{"compound": "Rh2Pt5Cu2", "space_group": "C2/m", "method": "DFT-r2SCAN", "ρλ product along the least favorable axis [×10⁻¹⁶ Ω m²]": 15.2}
{"compound": "NaAgMnI4", "space_group": "I-4, no. 82", "method": "DFT-HSE06", "largest absolute integrated magnetization in any Mn atomic sphere [μB]": 4.53}
{"compound": "Ba2MoF7", "space_group": "P1, no. 1", "method": "r²SCAN+U", "11 component of the elastic stiffness tensor in Voigt notation [GPa]": 100, "12 component of the elastic stiffness tensor in Voigt notation [GPa]": 42.0, "13 component of the elastic stiffness tensor in Voigt notation [GPa]": 41.2, "22 component of the elastic stiffness tensor in Voigt notation [GPa]": 95.0, "23 component of the elastic stiffness tensor in Voigt notation [GPa]": 28.9, "33 component of the elastic stiffness tensor in Voigt notation [GPa]": 96.7}
{"compound": "Ni3Zn2Ga", "space_group": "P4/mmm, no. 123", "method": "DFT-r2SCAN", "formation energy per atom [eV atom⁻¹]": -0.3}